First-principles data

Task: estimate the HSE06 result for the (1-10) triclinic Rb4B9S9 surface (space group P-1) (S-terminated, with Rb beneath, from the bulk band edges).
Answer: valence band maximum below the vacuum level 5.60 eV

Q: What does r2SCAN give for a neutral Rh vacancy in B19 MoRh (in the rhodium-rich limit)?
A: The defect formation energy without geometry optimisation is 3.35 eV and the change in total magnetic moment is 0.0 μB.